Within r2SCAN+U, a (100)-oriented surface of TiV2O4 (titanium vanadium oxide) (Fd-3m, cubic) (terminated by half a layer of V2O4, with Ti beneath, from the bulk band edges) is found to have an ionization potential of 4.6 eV.
Within HSE06 hybrid DFT, the (10-11) surface of GaAl7O12 (R-3) (ending in 4 O over 4 Al, from the bulk band edges) is found to have an ionization potential of 8.0 eV.
the (11-20) Ge1 O4 Zn2 surface (R-3, rhombohedral) (O-terminated, with 2 O beneath, from the bulk band edges) was studied in r2SCAN meta-GGA, where its ionization potential equals 8.1 eV.
The (001) surface of alpha-ZnP2 (P43212) (ending in Zn over P, from the bulk band edges) was studied in r2SCAN meta-GGA, where its ionization potential equals 5.1 eV.
the (11-20) Ba12 Cl5 F19 surface (P-62m, hexagonal) (Cl2F-terminated, with 2 F beneath, from the bulk band edges) was studied in HSE06 hybrid DFT, where its ionization potential equals 8.1 eV.
Within HSE06 hybrid DFT, the (110) Hf3 O8 Si1 surface (P-43m, cubic) (HfSiO4-terminated, with 2 O beneath, from the bulk band edges) is found to have an ionization potential of 7.8 eV.
The (110) surface of MgInGaTe4 (I-4) (ending in half a plane of MgGa over Te, from the bulk band edges) was studied in r2SCAN+rVV10, where its ionization potential equals 5.7 eV.
The (010) surface of Sn2P2Se6 (P21/c) (ending in Se over half a plane of Se and Sn, from the bulk band edges) was studied in r2SCAN+rVV10, where its ionization potential equals 5.6 eV.
Within r2SCAN+U, a (01-15)-oriented surface of CuCrO2 (copper chromium oxide) (R-3m, rhombohedral) (terminated by half a layer of Cu, with CrO2 beneath, from the bulk band edges) is found to have an ionization potential of 4.7 eV.
A (011)-oriented surface of Ba3Al2As4 (barium aluminum arsenide) (Pnma, orthorhombic) (Ba-terminated, with As beneath, from the bulk band edges) was studied in HSE06 hybrid DFT, where its ionization potential equals 3.1 eV.
Within HSE06 hybrid DFT, the (100) surface of rock-salt SrS (Fm-3m) (ending in SrS over SrS, from the bulk band edges) is found to have an ionization potential of 5.2 eV.
Within HSE06 hybrid DFT, the (110) B1 K1 N2 Na2 surface (I4/mmm, tetragonal) (terminated by half a layer of Na, with KBN2 beneath, from the bulk band edges) is found to have an ionization potential of 2.3 eV.